Simulation summary

| formula | symmetry | theory | result |
|---|---|---|---|
| Ag3 Rb1 Se5 Sm2 | Cmcm | r2SCAN+rVV10 | one-dimensional rms displacement of Rb atoms at 298 K 0.146 Å; one-dimensional rms displacement of Ag atoms at 298 K 0.135 Å; one-dimensional rms displacement of Sm atoms at 298 K 0.098 Å; one-dimensional rms displacement of Se atoms at 298 K 0.102 Å |
| Ga1 La1 O4 Sr1 | I4mm | r2SCAN | one-dimensional rms displacement of Sr atoms at 298 K 0.074 Å; one-dimensional rms displacement of La atoms at 298 K 0.075 Å; one-dimensional rms displacement of Ga atoms at 298 K 0.065 Å; one-dimensional rms displacement of O atoms at 298 K 0.093 Å |
| Bi4 S9 Y2 | P-3c1 | r2SCAN+rVV10 | one-dimensional rms displacement of Y atoms at 298 K 0.103 Å; one-dimensional rms displacement of Bi atoms at 298 K 0.114 Å; one-dimensional rms displacement of S atoms at 298 K 0.115 Å |
| Cs2Se | Pnma | r2SCAN+rVV10 | one-dimensional rms displacement of Cs atoms at 298 K 0.194 Å; one-dimensional rms displacement of Se atoms at 298 K 0.183 Å |
| half-Heusler YNiBi | - | r2SCAN | one-dimensional rms displacement of Y atoms at 298 K 0.076 Å; one-dimensional rms displacement of Ni atoms at 298 K 0.086 Å; one-dimensional rms displacement of Bi atoms at 298 K 0.073 Å |
| Ba3MnSb2O9 | P-3m1 | r2SCAN+U | one-dimensional rms displacement of Ba atoms at 298 K 0.075 Å; one-dimensional rms displacement of Mn atoms at 298 K 0.069 Å; one-dimensional rms displacement of Sb atoms at 298 K 0.052 Å; one-dimensional rms displacement of O atoms at 298 K 0.090 Å |
| Bi2 Pd1 Ru1 Zr2 | I-42d | r2SCAN | one-dimensional rms displacement of Zr atoms at 298 K 0.070 Å; one-dimensional rms displacement of Ru atoms at 298 K 0.069 Å; one-dimensional rms displacement of Pd atoms at 298 K 0.074 Å; one-dimensional rms displacement of Bi atoms at 298 K 0.071 Å |
| B1 Dy1 Pt3 | P4mm | r2SCAN | one-dimensional rms displacement of Dy atoms at 298 K 0.088 Å; one-dimensional rms displacement of Pt atoms at 298 K 0.072 Å; one-dimensional rms displacement of B atoms at 298 K 0.085 Å |
| Sm2MgIrO6 | P21/c | r2SCAN | one-dimensional rms displacement of Sm atoms at 298 K 0.068 Å; one-dimensional rms displacement of Mg atoms at 298 K 0.068 Å; one-dimensional rms displacement of Ir atoms at 298 K 0.051 Å; one-dimensional rms displacement of O atoms at 298 K 0.078 Å |
| Ca1 O11 P2 Ta2 | C2/c | r2SCAN | one-dimensional rms displacement of Ca atoms at 298 K 0.090 Å; one-dimensional rms displacement of Ta atoms at 298 K 0.062 Å; one-dimensional rms displacement of P atoms at 298 K 0.064 Å; one-dimensional rms displacement of O atoms at 298 K 0.094 Å |
| Mg2Ga2Se5 | P-3m1 | r2SCAN+rVV10 | one-dimensional rms displacement of Mg atoms at 298 K 0.118 Å; one-dimensional rms displacement of Ga atoms at 298 K 0.105 Å; one-dimensional rms displacement of Se atoms at 298 K 0.104 Å |
| CuCd2GaSe4 | I-42m | r2SCAN+rVV10 | one-dimensional rms displacement of Cu atoms at 298 K 0.144 Å; one-dimensional rms displacement of Cd atoms at 298 K 0.134 Å; one-dimensional rms displacement of Ga atoms at 298 K 0.109 Å; one-dimensional rms displacement of Se atoms at 298 K 0.112 Å |
| CaGeSeO6 | P312 | r2SCAN | one-dimensional rms displacement of Ca atoms at 298 K 0.080 Å; one-dimensional rms displacement of Ge atoms at 298 K 0.064 Å; one-dimensional rms displacement of Se atoms at 298 K 0.059 Å; one-dimensional rms displacement of O atoms at 298 K 0.077 Å |
| Ag1 Ga1 Te4 Zn2 | I-42m | r2SCAN+rVV10 | one-dimensional rms displacement of Ag atoms at 298 K 0.151 Å; one-dimensional rms displacement of Zn atoms at 298 K 0.130 Å; one-dimensional rms displacement of Ga atoms at 298 K 0.113 Å; one-dimensional rms displacement of Te atoms at 298 K 0.112 Å |
| Ag2 In1 O4 Y1 | P-3m1 | r2SCAN | one-dimensional rms displacement of Ag atoms at 298 K 0.131 Å; one-dimensional rms displacement of Y atoms at 298 K 0.088 Å; one-dimensional rms displacement of In atoms at 298 K 0.078 Å; one-dimensional rms displacement of O atoms at 298 K 0.087 Å |
| Mg1 O5 Te2 | Pbcn | r2SCAN | one-dimensional rms displacement of Mg atoms at 298 K 0.086 Å; one-dimensional rms displacement of Te atoms at 298 K 0.080 Å; one-dimensional rms displacement of O atoms at 298 K 0.107 Å |
| In1 Pt2 Sb1 Ti2 | I-42d | r2SCAN | one-dimensional rms displacement of Ti atoms at 298 K 0.069 Å; one-dimensional rms displacement of Pt atoms at 298 K 0.068 Å; one-dimensional rms displacement of In atoms at 298 K 0.072 Å; one-dimensional rms displacement of Sb atoms at 298 K 0.069 Å |
| Dy1 Ni1 P1 | P6<sub>3</sub>/mmc | r2SCAN | one-dimensional rms displacement of Dy atoms at 298 K 0.072 Å; one-dimensional rms displacement of Ni atoms at 298 K 0.076 Å; one-dimensional rms displacement of P atoms at 298 K 0.071 Å |
| Hf1 N4 Y3 | Cmmm | r2SCAN | one-dimensional rms displacement of Y atoms at 298 K 0.054 Å; one-dimensional rms displacement of Hf atoms at 298 K 0.057 Å; one-dimensional rms displacement of N atoms at 298 K 0.066 Å |
| O5 Ru2 | C2/m | r2SCAN | one-dimensional rms displacement of Ru atoms at 298 K 0.063 Å; one-dimensional rms displacement of O atoms at 298 K 0.084 Å |
| Gd1 Ni1 Sb1 | F-43m | r2SCAN | one-dimensional rms displacement of Gd atoms at 298 K 0.071 Å; one-dimensional rms displacement of Ni atoms at 298 K 0.087 Å; one-dimensional rms displacement of Sb atoms at 298 K 0.071 Å |
| Ag1 I2 Tl1 | I4/mcm | r2SCAN+rVV10 | one-dimensional rms displacement of Tl atoms at 298 K 0.197 Å; one-dimensional rms displacement of Ag atoms at 298 K 0.211 Å; one-dimensional rms displacement of I atoms at 298 K 0.155 Å |
| Gd2MgIrO6 | P21/c | r2SCAN | one-dimensional rms displacement of Gd atoms at 298 K 0.070 Å; one-dimensional rms displacement of Mg atoms at 298 K 0.068 Å; one-dimensional rms displacement of Ir atoms at 298 K 0.052 Å; one-dimensional rms displacement of O atoms at 298 K 0.078 Å |
| Cu1 O8 P2 V1 | P2<sub>1</sub>/m | r2SCAN | one-dimensional rms displacement of Cu atoms at 298 K 0.095 Å; one-dimensional rms displacement of V atoms at 298 K 0.070 Å; one-dimensional rms displacement of P atoms at 298 K 0.071 Å; one-dimensional rms displacement of O atoms at 298 K 0.089 Å |
| Ba1 Co1 O5 Sr2 | I4/mcm | r2SCAN+U | one-dimensional rms displacement of Ba atoms at 298 K 0.088 Å; one-dimensional rms displacement of Sr atoms at 298 K 0.081 Å; one-dimensional rms displacement of Co atoms at 298 K 0.070 Å; one-dimensional rms displacement of O atoms at 298 K 0.107 Å |
| Ba2 Br2 F1 H1 | P-4m2 | r2SCAN+rVV10 | one-dimensional rms displacement of Ba atoms at 298 K 0.101 Å; one-dimensional rms displacement of H atoms at 298 K 0.164 Å; one-dimensional rms displacement of Br atoms at 298 K 0.119 Å; one-dimensional rms displacement of F atoms at 298 K 0.116 Å |
| B2 Co2 Dy1 | I4/mmm | r2SCAN | one-dimensional rms displacement of Dy atoms at 298 K 0.066 Å; one-dimensional rms displacement of Co atoms at 298 K 0.055 Å; one-dimensional rms displacement of B atoms at 298 K 0.072 Å |
| scheelite-type KTcO4 | I41/a | r2SCAN | one-dimensional rms displacement of K atoms at 298 K 0.145 Å; one-dimensional rms displacement of Tc atoms at 298 K 0.124 Å; one-dimensional rms displacement of O atoms at 298 K 0.159 Å |
| Ba3 Se1 Te2 | P-3m1 | r2SCAN+rVV10 | one-dimensional rms displacement of Ba atoms at 298 K 0.108 Å; one-dimensional rms displacement of Te atoms at 298 K 0.109 Å; one-dimensional rms displacement of Se atoms at 298 K 0.110 Å |
| Na1 Nd1 Se2 | R-3m | r2SCAN+rVV10 | one-dimensional rms displacement of Na atoms at 298 K 0.141 Å; one-dimensional rms displacement of Nd atoms at 298 K 0.095 Å; one-dimensional rms displacement of Se atoms at 298 K 0.097 Å |
| Cr1 O4 U1 | Pbcn | r2SCAN+U | one-dimensional rms displacement of Cr atoms at 298 K 0.059 Å; one-dimensional rms displacement of U atoms at 298 K 0.055 Å; one-dimensional rms displacement of O atoms at 298 K 0.080 Å |
| K3Cu(CN)4 | R3c | r2SCAN | one-dimensional rms displacement of K atoms at 298 K 0.188 Å; one-dimensional rms displacement of Cu atoms at 298 K 0.162 Å; one-dimensional rms displacement of C atoms at 298 K 0.165 Å; one-dimensional rms displacement of N atoms at 298 K 0.194 Å |